Calculated properties

At the HSE06 level, LaPdCd2 (Cmcm) (r2SCAN structure, axes a < c < b) shows a ρλ along the a axis at constant λ of 14.1 ×10⁻¹⁶ Ω m², a b-axis ρ₀λ figure of merit in the constant-mean-free-path approximation of 42.4 ×10⁻¹⁶ Ω m², a ρλ along the c axis at constant λ of 25.1 ×10⁻¹⁶ Ω m² and a ρ×λ figure of merit (constant mean free path, from the isotropic average of the conductivity tensor) of 22.4 ×10⁻¹⁶ Ω m².

At the LAK level, RhY2Si3 (P6_3/mmc) (r2SCAN-relaxed structure) shows a ρλ along the a axis at constant λ of 34.9 ×10⁻¹⁶ Ω m², a ρλ along the c axis at constant λ of 24.8 ×10⁻¹⁶ Ω m² and a ρ×λ figure of merit (constant mean free path, from the isotropic average of the conductivity tensor) of 30.7 ×10⁻¹⁶ Ω m².

At the HSE06 level, Al2IrLi (Fm-3m) (r2SCAN-relaxed structure) shows a ρ₀ × λ, isotropic constant electron mean free path of 8.44 ×10⁻¹⁶ Ω m².

According to GGA-PBEsol, γ-MoC (P-6m2) (r2SCAN structure) has a ρλ along the a axis at constant λ of 15.4 ×10⁻¹⁶ Ω m², a ρλ along the c axis at constant λ of 18.9 ×10⁻¹⁶ Ω m² and a ρ×λ figure of merit (constant mean free path, from the isotropic average of the conductivity tensor) of 16.4 ×10⁻¹⁶ Ω m².

According to r²SCAN, PdHf2Sb3 (P-4m2) (r2SCAN-relaxed structure) has a ρλ along the a axis at constant λ of 14.6 ×10⁻¹⁶ Ω m², a ρλ along the c axis at constant λ of 56.7 ×10⁻¹⁶ Ω m² and a ρ×λ figure of merit (constant mean free path, from the isotropic average of the conductivity tensor) of 19.4 ×10⁻¹⁶ Ω m².

At the r²SCAN level, Pd2In (Pnma) (r2SCAN structure, axes b < a < c) shows a ρλ along the a axis at constant λ of 22.3 ×10⁻¹⁶ Ω m², a b-axis ρ₀λ figure of merit in the constant-mean-free-path approximation of 11.1 ×10⁻¹⁶ Ω m², a ρλ along the c axis at constant λ of 10.1 ×10⁻¹⁶ Ω m² and a ρ×λ figure of merit (constant mean free path, from the isotropic average of the conductivity tensor) of 12.8 ×10⁻¹⁶ Ω m².

According to GGA-PBEsol, C36 TiCr2 (P63/mmc) (r2SCAN structure) has a ρλ along the a axis at constant λ of 15.4 ×10⁻¹⁶ Ω m², a ρλ along the c axis at constant λ of 16.9 ×10⁻¹⁶ Ω m² and a ρ×λ figure of merit (constant mean free path, from the isotropic average of the conductivity tensor) of 15.9 ×10⁻¹⁶ Ω m².

According to r²SCAN, YMgPd (P-62m) (r2SCAN structure) has a ρλ along the a axis at constant λ of 24.4 ×10⁻¹⁶ Ω m², a ρλ along the c axis at constant λ of 10.2 ×10⁻¹⁶ Ω m² and a ρ×λ figure of merit (constant mean free path, from the isotropic average of the conductivity tensor) of 16.6 ×10⁻¹⁶ Ω m².

At the GGA-PBEsol level, La2Li2Si3 (Cmcm) (DFT-r2SCAN optimised structure, a_0 < c_0 < b_0) shows a ρλ along the a axis at constant λ of 58.3 ×10⁻¹⁶ Ω m², a b-axis ρ₀λ figure of merit in the constant-mean-free-path approximation of 136 ×10⁻¹⁶ Ω m², a ρλ along the c axis at constant λ of 61.6 ×10⁻¹⁶ Ω m² and a ρ×λ figure of merit (constant mean free path, from the isotropic average of the conductivity tensor) of 73.6 ×10⁻¹⁶ Ω m².

According to HSE06, PbPdY (P-62m) (r2SCAN-relaxed structure) has a ρλ along the a axis at constant λ of 58.2 ×10⁻¹⁶ Ω m², a ρλ along the c axis at constant λ of 13.0 ×10⁻¹⁶ Ω m² and a ρ×λ figure of merit (constant mean free path, from the isotropic average of the conductivity tensor) of 27.0 ×10⁻¹⁶ Ω m².

According to HSE06, Ir5Sc2SiB2 (P4/mbm) (r2SCAN-relaxed structure) has a ρλ along the a axis at constant λ of 69.9 ×10⁻¹⁶ Ω m², a ρλ along the c axis at constant λ of 10.0 ×10⁻¹⁶ Ω m² and a ρ×λ figure of merit (constant mean free path, from the isotropic average of the conductivity tensor) of 23.4 ×10⁻¹⁶ Ω m².

According to r²SCAN, EuGe2-type CaSi2 (r2SCAN-relaxed structure) has a ρλ along the a axis at constant λ of 33.0 ×10⁻¹⁶ Ω m², a ρλ along the c axis at constant λ of 60.4 ×10⁻¹⁶ Ω m² and a ρ×λ figure of merit (constant mean free path, from the isotropic average of the conductivity tensor) of 38.9 ×10⁻¹⁶ Ω m².

According to r²SCAN + SOC, RuMo2B2 (Pnnm) (r²SCAN meta-GGA geometry, axes labelled b, a, c from longest to shortest) has a ρλ along the a axis at constant λ of 22.4 ×10⁻¹⁶ Ω m², a b-axis ρ₀λ figure of merit in the constant-mean-free-path approximation of 12.8 ×10⁻¹⁶ Ω m², a ρλ along the c axis at constant λ of 9.00 ×10⁻¹⁶ Ω m² and a ρ×λ figure of merit (constant mean free path, from the isotropic average of the conductivity tensor) of 12.8 ×10⁻¹⁶ Ω m².

At the r²SCAN + SOC level, Al3AuLa (I4mm) (r2SCAN-relaxed structure) shows a ρλ along the a axis at constant λ of 22.9 ×10⁻¹⁶ Ω m², a ρλ along the c axis at constant λ of 23.6 ×10⁻¹⁶ Ω m² and a ρ×λ figure of merit (constant mean free path, from the isotropic average of the conductivity tensor) of 23.1 ×10⁻¹⁶ Ω m².

According to GGA-PBEsol, V2B3 (Cmcm) (remark: not checked against measurements) has a ρλ along the a axis at constant λ of 10.6 ×10⁻¹⁶ Ω m², a b-axis ρ₀λ figure of merit in the constant-mean-free-path approximation of 13.0 ×10⁻¹⁶ Ω m², a ρλ along the c axis at constant λ of 7.81 ×10⁻¹⁶ Ω m² and a ρλ averaged over directions at constant λ of 10.0 ×10⁻¹⁶ Ω m².

According to HSE06, Ni3Si (Pm-3m) (r2SCAN structure) has a ρ₀ × λ, isotropic constant electron mean free path of 32.6 ×10⁻¹⁶ Ω m².

According to HSE06, Ir2P (Fm-3m) (remark: not checked against measurements; the lattice has imaginary phonons at 295 K in one or more functionals) has a ρ₀ × λ, isotropic constant electron mean free path of 9.32 ×10⁻¹⁶ Ω m².

According to LAK, AuTl2 (I4/mcm) (r2SCAN structure) has a ρλ along the a axis at constant λ of 16.7 ×10⁻¹⁶ Ω m², a ρλ along the c axis at constant λ of 20.9 ×10⁻¹⁶ Ω m² and a ρ×λ figure of merit (constant mean free path, from the isotropic average of the conductivity tensor) of 17.9 ×10⁻¹⁶ Ω m².

At the GGA-PBEsol level, Ca2LiSi3 (Pnnm) (r²SCAN meta-GGA geometry, axes labelled b, a, c from longest to shortest) shows a ρλ along the a axis at constant λ of 67.6 ×10⁻¹⁶ Ω m², a b-axis ρ₀λ figure of merit in the constant-mean-free-path approximation of 562 ×10⁻¹⁶ Ω m², a ρλ along the c axis at constant λ of 18.2 ×10⁻¹⁶ Ω m² and a ρ×λ figure of merit (constant mean free path, from the isotropic average of the conductivity tensor) of 42.0 ×10⁻¹⁶ Ω m².

According to r²SCAN + SOC, BaRh2B2 (I4/mmm) (r2SCAN structure) has a ρλ along the a axis at constant λ of 24.2 ×10⁻¹⁶ Ω m², a ρλ along the c axis at constant λ of 46.9 ×10⁻¹⁶ Ω m² and a ρ×λ figure of merit (constant mean free path, from the isotropic average of the conductivity tensor) of 28.8 ×10⁻¹⁶ Ω m².

According to HSE06, In11Sr3 (Immm) (relaxed using the r2SCAN functional, a the shortest axis and c the longest) has a ρλ along the a axis at constant λ of 18.7 ×10⁻¹⁶ Ω m², a b-axis ρ₀λ figure of merit in the constant-mean-free-path approximation of 24.8 ×10⁻¹⁶ Ω m², a ρλ along the c axis at constant λ of 20.4 ×10⁻¹⁶ Ω m² and a ρ×λ figure of merit (constant mean free path, from the isotropic average of the conductivity tensor) of 21.0 ×10⁻¹⁶ Ω m².

At the LAK level, Ru2Lu3Ge3 (Cmcm) (relaxed using the r2SCAN functional, a the shortest axis and c the longest) shows a ρλ along the a axis at constant λ of 20.3 ×10⁻¹⁶ Ω m², a b-axis ρ₀λ figure of merit in the constant-mean-free-path approximation of 41.8 ×10⁻¹⁶ Ω m², a ρλ along the c axis at constant λ of 59.4 ×10⁻¹⁶ Ω m² and a ρ×λ figure of merit (constant mean free path, from the isotropic average of the conductivity tensor) of 33.3 ×10⁻¹⁶ Ω m².

According to HSE06, PbCdLi2 (F-43m) (r2SCAN-relaxed structure) (remark: the lattice has imaginary phonons at 295 K in one or more functionals) has a ρ₀ × λ, isotropic constant electron mean free path of 51.5 ×10⁻¹⁶ Ω m².

According to LAK, Pt2Mo3N (P4_132) (r2SCAN-relaxed structure) has a ρ₀ × λ, isotropic constant electron mean free path of 73.0 ×10⁻¹⁶ Ω m².